When an O atom (bonded to 2 In and 1 Zn; to 2 In and 2 Zn without the defect; 3.08 Å from the defect) at an O vacancy (charge +2; the missing O was bonded to 2 In and 1 Ga; nearest metals In at 2.2 Å, In at 2.5 Å, Ga at 3.0 Å, Ga at 3.1 Å and In at 3.3 Å) in amorphous multicomponent oxide with In, Ga and Zn cations in a mole ratio of 3:1:2 is calculated with HSE06 on r²SCAN geometries (remark: such values missed their lab check; a learned potential made the glass; includes a lasting rearrangement of the glass; the sign means little, as η is near 1), the oxygen-17 quadrupolar coupling C_Q is -4.40 MHz.

We ran HSE06 ΔSCF on r²SCAN+rVV10 geometries on a surface Si atom (bonded to 3 Si, and to Hf of the adsorbate; level with the adsorbate-free surface's top heavy atom) beside the adsorbed product of the step Si-H* + HfCl4 → Si-HfCl3* + HCl on Si(100)-(2×1) with two H atoms per dimer, one at each end (adsorbate coverage of 0.85 per nm²) (remark: its lab check passed, but had no case like this; the product may have lower forms) and found that its Si 2p3/2 XPS binding energy referred to the vacuum level of the surface before adsorption and calibrated to a single measured peak is 103.74 eV and its EB(Si 2p3/2) − EB(substrate Si 2p3/2) is -0.17 eV.

When atomic Cl adsorbed on α-cristobalite SiO2(101) with 4.9 Cl per nm² (0.61 adsorbates per nm²) is calculated with RPBE-D3//r²SCAN+rVV10 (remark: not checked against measurements), the energy of adsorption, negative when adsorption is favorable is -0.30 eV and the binding energy relative to ½ Cl2 (negative = more stable than ½ Cl2) is 0.99 eV.

When a free-standing slab model of the (010) surface of polar orthorhombic Pmn2_1 HfO2 containing 4 cation layers (indexed with a = 3.4 Å, b = 5.1 Å, c = 3.8 Å, no adsorbates) is calculated with HSE06 on r²SCAN+rVV10 geometries (remark: this method missed its lab check; the k-mesh can miss a band edge), the ionisation potential from the bulk valence band maximum averaged over the two faces is 9.19 eV.

When the reaction Ir(EtCp)(chd)* + O* → Ir(chd)* + cyclo[C(CH2CH3)(O)CHCHCHCH]* on Ir(111) (chd: 1,3-cyclohexadiene) is calculated with optB88-vdW//rev-vdW-DF2 (remark: the same calculation in rev-vdW-DF2 missed its lab check; the path may rise further; only an estimate, as no saddle converged), the activation barrier from reactants adsorbed at infinite separation is 1.06 eV.

We ran rev-vdW-DF2 on r²SCAN+rVV10 geometries on the reaction Si-O + HF → Si-F + H-O of one molecule with one Si-O bond in Si22C22O33H66 supercell representing low-k OSG (SiCOH) with one terminal methyl per Si (attack at Si bearing 3 O and 1 C, leaving O attached to 2 Si with a bond angle of 135°, at one 1.63 Å bond selected for a low-energy product) (remark: barely checked against measurements; the glass is a bond-switching model; probably about 0.2 eV too low, to judge by coupled cluster on molecules) and found that its transition-state energy relative to the gas-phase molecule and pristine glass is 0.69 eV and its ΔE‡ relative to the molecule's lowest minimum beside the bond is 0.78 eV.

We ran r²SCAN+rVV10 on one Co atom on an ideal, vacancy-free hexagonal bilayer SiO2 film (free-standing) (most stable binding configuration) and found that its distance from the sheet's mid-plane is 0.00 Å, its Bader charge of Co is 0.15 e, its Hirshfeld magnetic moment of Co is 2.54 μB, its total spin magnetic moment is 3 μB, its closest Co–O distance is 2.52 Å and its closest Co–Si distance is 3.06 Å.

We ran optB88-vdW//r²SCAN+rVV10 on bis(cyclopentadienyl)ruthenium adsorbed on a full inhibitor layer of bis(dimethylamino)dimethylsilane (bound by SiMe2(NMe2)2 → SiC6H17N2* + ½ H2; 1.9 per nm²) on bare (0001) face of ruthenium (lateral cell area: 1.57 nm²) (remark: not checked against measurements) and found that its molecular adsorption energy (negative if bound) is -0.88 eV.

When thermal Ni2Si ALD with the precursor Ni(PF3)4 followed by the co-reactant SiH4 on nickel-terminated δ-phase Ni2Si(100) (lattice constants b < a < c) (doses: 10 Pa for 2 s then 100 Pa for 10 s, with 5 s purges) is calculated with a mean-field microkinetic model on rev-vdW-DF2 (worse than guessing on published processes) (remark: this model missed its lab check; growth from the precursor alone may be false; saturation is unsure, as dense layers rebuild the surface; unlimited, CVD-like growth from an endless supply of gas, off the film's composition), the net Ni GPC at 200 °C is 0.54 atoms/nm², the net Si GPC at 200 °C is 1.1 atoms/nm², the net Ni GPC at 300 °C is 0.55 atoms/nm², the net Si GPC at 300 °C is 1.1 atoms/nm², the net Ni GPC at 400 °C is 0.51 atoms/nm² and the net Si GPC at 400 °C is 1.0 atoms/nm².

When the gas-phase dissociative electron attachment e⁻ + GaCl2(OMe) → GaCl2 + OCH3⁻ is calculated with PBE0-D3(BJ)//ωB97X-D3(BJ) (remark: not checked against measurements), the thermochemical threshold at 0 K is 2.04 eV.

When a freestanding nanowire (growth direction [111], diameter 0.79 nm) of TiN (Fm-3m) (wire stoichiometry Ti19N19, 38 atoms in the 1D unit cell, temperature 300 K, axial current flow) is calculated with r2SCAN (remark: not checked against measurements; magnetic here, unlike the bulk, perhaps spuriously; very sensitive to the Fermi level; the k-mesh may miscount a channel), the ballistic conductance Gb with EF shifted by -0.2 eV is 2.12 G₀, the ballistic conductance Gb with EF shifted by -0.1 eV is 1.83 G₀, the ballistic conductance Gb with EF shifted by +0.1 eV is 0.773 G₀ and the ballistic conductance Gb with EF shifted by +0.2 eV is 1.69 G₀.

We ran harmonic transition-state theory on r²SCAN+rVV10//rev-vdW-DF2 on BH* dissociation into B* and H* on F-covered Rh(111) (13.9 F atoms nm⁻²) (simulation cell of 1.01 nm² in the surface plane) (remark: the same calculation in rev-vdW-DF2 missed its lab check on clean surfaces' barriers; an adsorbed atom has sunk below the surface; only an estimate, as no saddle converged; the slab's lower magnetic state isn't used) and found that its lg(k_rev/s⁻¹) at 300 °C, site-normalised, unit coverages is 10.5.